Within HSE06 hybrid DFT, the (100) surface of LaCo2AsN (Cmcm) (3.7 Å film) is found to have a density of states within about 0.2 eV of the Fermi energy of 0.205 states/eV per atom, a spin polarisation in the vicinity of the Fermi level of 22.15 % and a largest on-site spin moment of 1.926 μB.
the Co1 Ge4 Ni1 Ru2(010) surface (Cm) (t_film = 5.6 Å) was studied in HSEsol, where its density of states within about 0.2 eV of the Fermi energy equals 0.285 states/eV per atom.
the Bi1 In2 Ti5(100) surface (I4/mmm) (t_film = 6.3 Å) was studied in GGA-PBEsol, where its density of states within about 0.2 eV of the Fermi energy equals 1.298 states/eV per atom.
Within HSE06 hybrid DFT, the Co2 Sc1(10-10) surface (P63/mmc) (t_film = 4.1 Å) (remark: doubtful) is found to have a density of states within about 0.2 eV of the Fermi energy of 0.210 states/eV per atom.
The (101) surface of Hf5Ru4Co (P4/mmm) (9.4 Å film) was studied in HSE06 hybrid DFT, where its density of states within about 0.2 eV of the Fermi energy equals 0.233 states/eV per atom.
Within optB88-vdW, Y3Cu2 (Cmmm) is found to have a density of states within about 0.2 eV of the Fermi energy of 1.040 states/eV per atom.
the Co2 Cu1 Ru1(100) surface (I-4m2) (t_film = 3.5 Å) was studied in GGA-PBEsol, where its density of states within about 0.2 eV of the Fermi energy equals 1.375 states/eV per atom, its spin polarisation in the vicinity of the Fermi level equals -14.52 % and its largest on-site spin moment equals 1.769 μB.
The (10-10) surface of HfZr2Ru3 (P-3m1) (11.8 Å film) was studied in r²SCAN+rVV10+SOC, where its density of states within about 0.2 eV of the Fermi energy equals 0.427 states/eV per atom.
Within r2SCAN meta-GGA, the Au1 Pd8 Zn2(001) surface (C2/m) (t_film = 11.8 Å) is found to have a density of states within about 0.2 eV of the Fermi energy of 0.794 states/eV per atom.
Within DFT-LDA, Ge1 Ir1 Mg1 Ru1 (F-43m) is found to have a density of states within about 0.2 eV of the Fermi energy of 0.405 states/eV per atom and a Fermi velocity averaged over the Fermi surface of 6.282 10⁵ m/s.
the As2 S1 Sc3(10-10) surface (P-3m1) (t_film = 6.5 Å) was studied in r2SCAN meta-GGA, where its density of states within about 0.2 eV of the Fermi energy equals 0.880 states/eV per atom.
Within HISS, the C4 Mo1 Nb2 Ti1(100) surface (I-4m2) (t_film = 4.4 Å) (remark: doubtful) is found to have a density of states within about 0.2 eV of the Fermi energy of 0.233 states/eV per atom.
the Hf1 Ir3 Sc2(110) surface (P4/mmm) (t_film = 8.8 Å) was studied in GGA-PBEsol (remark: doubtful), where its density of states within about 0.2 eV of the Fermi energy equals 0.693 states/eV per atom.
Within HSE12+SOC, C2 Ge1 In1 Sc4 (P-6m2) is found to have a density of states within about 0.2 eV of the Fermi energy of 0.161 states/eV per atom.
A (10-10) film of Ti2NiAl3 (about 9 Å thick (on the ordered crystal's own axes), with Cu for the outermost Al) was studied in WC, where its density of states within about 0.2 eV of the Fermi energy equals 0.914 states/eV per atom, its spin polarisation in the vicinity of the Fermi level equals -11.91 % and its largest on-site spin moment equals 0.628 μB.
the Ag2 Au5 Pd2(001) surface (C2/m) (t_film = 8.1 Å) was studied in rev-vdW-DF2 (remark: doubtful), where its density of states within about 0.2 eV of the Fermi energy equals 0.270 states/eV per atom.